DFT results

Formula & Symmetry & Method & Result \\
\hline
intermetallic Sc$_3$HfZr$_4$ & Pmm2, No. 25 & DFT (r2SCAN) & Fermi-level DOS projected onto Sc 3d orbitals (per eV per Sc atom) 0.81; Fermi-level DOS projected onto Hf 5d orbitals (per eV per Hf atom) 0.76; Fermi-level DOS projected onto Zr 4d orbitals (per eV per Zr atom) 1.06 \\
intermetallic Sc$_4$RhAu$_2$Zn & R$\bar{3}$m, No. 166 & DFT (r2SCAN) & density of states at the Fermi level with spin-orbit coupling 0.65 per eV per atom \\
intermetallic MgRhPt$_2$ & P4/mmm, No. 123 & DFT (r2SCAN) & average partial charge on magnesium by Bader partitioning 1.65 e; average partial charge on rhodium by Bader partitioning -0.27 e; average partial charge on platinum by Bader partitioning -0.69 e \\
intermetallic Rh$_5$PdAl$_4$ & P4/mmm, No. 123 & DFT (r2SCAN) & unscreened plasma frequency 4.05 eV; root mean square (RMS) electron velocity on the Fermi surface 4.19 ×10⁵ m/s; figure of merit ρ$_{0λ}$ 13.8 ×10⁻¹⁶ Ω m²; lowest plasma frequency ω$_p$ 2.18 eV; largest intraband plasma frequency 4.71 eV; product of resistivity and electron mean free path along the most favourable axis 10.3 ×10⁻¹⁶ Ω m² \\
intermetallic TaCoRuIr & Pmmm, No. 47 & DFT (r2SCAN) & theoretical E$_g$ 0.00 eV \\
La4Ag2N & P21/m & DFT (r2SCAN) & n(N 2p) per atom summed over filled states 3.7; N 2p-band center vs. E$_F$ (occupied states) -3.39 eV \\
intermetallic IrZn$_{13}$ & C2/m, No. 12 & DFT (r2SCAN) & density of states at the Fermi level 0.20 per eV per atom \\
Ca$_2$RuAuN (calcium ruthenium gold nitride) & P4/mmm, No. 123 & DFT (r2SCAN) & nearest-neighbour bond length d(Ru–N) 1.88 Å; nearest-neighbour bond length d(Ca–N) 2.51 Å; nearest-neighbour bond length d(Ca–Au) 3.13 Å \\
Ag3F2 & I4/mmm & DFT (r2SCAN) & mean atoms-in-molecules (AIM) basin volume for Ag 16.0 Å³; mean atoms-in-molecules (AIM) basin volume for F 10.9 Å³ \\
Fr$_2$HgSe$_2$ (francium mercury selenide) & Pbam, No. 55 & r²SCAN+rVV10 & average partial charge on francium by Bader partitioning 0.79 e; average partial charge on mercury by Bader partitioning 0.17 e; average partial charge on selenium by Bader partitioning -0.88 e \\
intermetallic LiPt$_7$ & Fm$\bar{3}$m, No. 225 & DFT (r2SCAN) & bare intraband plasma frequency ħω_p 7.03 eV; localized surface plasmon resonance quality factor −ε$_1$/ε$_2$ at 633 nm 1.2; solar absorptance α$_s$ (opaque) 19 %; luminous transmittance of a 10 nm thick film 20 %; average imaginary part of the interband relative permittivity (800–2500 nm) 54 \\
intermetallic BaLaIn$_4$ & F$\bar{4}$3m, No. 216 & DFT (r2SCAN) & density of states at the Fermi level 0.48 per eV per atom \\
intermetallic Ti$_3$Ir$_2$Au & P4/mmm, No. 123 & DFT (r2SCAN) & μ_Au 0.06 Bohr magnetons \\
SrCoN & P42/mmc & DFT (r2SCAN) & average partial charge on strontium by Bader partitioning 1.40 e; average partial charge on cobalt by Bader partitioning 0.17 e; average partial charge on nitrogen by Bader partitioning -1.57 e \\
Sr$_6$As$_2$PCl$_3$ & C2/m, No. 12 & r²SCAN+rVV10 & n(As 4s) per atom summed over filled states 1.8; As 4s-band center vs. VBM (occupied states) -8.74 eV; n(As 4p) per atom summed over filled states 5.0; As 4p-band center vs. VBM (occupied states) -0.62 eV; n(P 3p) per atom summed over filled states 5.0; P 3p-band center vs. VBM (occupied states) -0.74 eV \\
Ba$_4$GdTc$_3$O$_{12}$ (barium gadolinium technetium oxide) & C2/m, No. 12 & DFT (r2SCAN) & density of states at the Fermi level 0.20 per eV per atom \\